First-principles data

With MACE-MPA-0 (machine-learned potential), we obtain for CrMoB4 [Immm] a ΔH_mix relative to MoB2 (P6/mmm) and CrB2 (P6/mmm) of 8.520 meV/atom.